| Compound | Space group | Case | Functional | Result |
|---|---|---|---|---|
| Lu2Ni2In | P4/mbm | - | r2SCAN | density of states N(E) averaged over approximately EF ± 0.4 eV 0.646 states/eV per atom |
| MgIn5Se8 | I-4m2 | neutral Se vacancy (next to 3 In and 1 Mg), 28-atom cell | HISS | density of states N(E) averaged over approximately EF ± 0.4 eV 0.155 states/eV per atom |
| hexagonal BaAu3Bi3 | P63/m | - | r2SCAN | density of states N(E) averaged over approximately EF ± 0.4 eV 0.350 states/eV per atom |
| cubic ReO3 | - | As dopant on an O site, substituted fraction x = 1/24 | PBEsol | density of states N(E) averaged over approximately EF ± 0.4 eV 0.264 states/eV per atom |
| AlB2-type MgB2 | - | Re dopant on a Mg site, substituted fraction x = 1/24 | rev-vdW-DF2 | density of states N(E) averaged over approximately EF ± 0.4 eV 0.222 states/eV per atom |
| IrAg2Zn8 | Immm | Au substituting for Ag, 1 in 8 | r2SCAN+SOC | density of states N(E) averaged over approximately EF ± 0.4 eV 0.254 states/eV per atom |
| InAg8Te6 | P1 | close pair | HSE06 | density of states N(E) averaged over approximately EF ± 0.4 eV 0.221 states/eV per atom |
| tetragonal Sc2Zr2Ag | I4/mmm | neutral Ag vacancy, supercell of 25 atoms | HSE12s | density of states N(E) averaged over approximately EF ± 0.4 eV 1.129 states/eV per atom |
| rhombohedral Pd2Ni5 | R-3m | Co dopant on a Ni site (site 1 of 3), 20% Co-doped | LDA | density of states N(E) averaged over approximately EF ± 0.4 eV 1.457 states/eV per atom; spin polarisation in the vicinity of the Fermi level -56.25 %; net spin magnetization integrated over the cell 4.699 μ_B; maximum local spin moment 1.743 μ_B |
| tetragonal ScTe | P4/nmm | neutral antisite Te on the Sc sublattice, supercell of 32 atoms | r2SCAN | density of states N(E) averaged over approximately EF ± 0.4 eV 0.629 states/eV per atom |
| tetragonal Ni5GeSi | P4/mmm | Zn dopant on a Ge site, substituted fraction x = 1/4 | HSE06 | density of states N(E) averaged over approximately EF ± 0.4 eV 0.358 states/eV per atom |
| orthorhombic Y3GeC | Cmcm | neutral antisite Ge on the C sublattice, supercell of 30 atoms | PBEsol | density of states N(E) averaged over approximately EF ± 0.4 eV 0.741 states/eV per atom |
| cubic ZrMn4In | F-43m | Sc dopant on a Zr site, substituted fraction x = 1/4 | r2SCAN+rVV10 | density of states N(E) averaged over approximately EF ± 0.4 eV 0.643 states/eV per atom; spin polarisation in the vicinity of the Fermi level -11.86 %; net spin magnetization integrated over the cell 52.96 μ_B; maximum local spin moment 3.681 μ_B |
| cubic Lu3TlC | Pm-3m | Sr dopant on a Lu site, substituted fraction x = 1/24 | r2SCAN+SOC | density of states N(E) averaged over approximately EF ± 0.4 eV 0.321 states/eV per atom |
| tetragonal TiRu2NiAl2 | P4mm | Hf dopant on a Ti site, substituted fraction x = 1/4 | rev-vdW-DF2 | density of states N(E) averaged over approximately EF ± 0.4 eV 0.428 states/eV per atom |
| trigonal Mo2C | P-31m | Hf dopant on a Mo site, substituted fraction x = 1/18 | r2SCAN+D3(BJ)-ATM | density of states N(E) averaged over approximately EF ± 0.4 eV 0.582 states/eV per atom |
| Fe3Pt4Ni5 | P-4m2 | neutral C interstitial, 48-atom cell | PBEsol | density of states N(E) averaged over approximately EF ± 0.4 eV 0.951 states/eV per atom; spin polarisation in the vicinity of the Fermi level -53.96 %; net spin magnetization integrated over the cell 53.39 μ_B; maximum local spin moment 3.061 μ_B |
| cubic Pd13Te3 | Fd-3m | S dopant on a Te site (site 2 of 2), substituted fraction x = 1/6 | PBEsol | density of states N(E) averaged over approximately EF ± 0.4 eV 0.644 states/eV per atom |
| hexagonal MoP | - | - | r2SCAN | density of states N(E) averaged over approximately EF ± 0.4 eV 0.385 states/eV per atom |
| orthorhombic La2Zn2Al3 | Cmcm | - | r2SCAN+SOC | density of states N(E) averaged over approximately EF ± 0.4 eV 0.518 states/eV per atom |
| orthorhombic La2AsSe | Pmmn | - | r2SCAN | density of states N(E) averaged over approximately EF ± 0.4 eV 0.392 states/eV per atom |
| monoclinic Ba3Au2Ge4 | C2/m | - | LDA | density of states N(E) averaged over approximately EF ± 0.4 eV 0.502 states/eV per atom |
| LaAu5Ga2Sn | P4/mmm | neutral Au vacancy (8-fold site), 36-atom cell | PBEsol | density of states N(E) averaged over approximately EF ± 0.4 eV 0.410 states/eV per atom |
| monoclinic Tl2Fe3S4 | C2/m | - | LDA | density of states N(E) averaged over approximately EF ± 0.4 eV 0.787 states/eV per atom |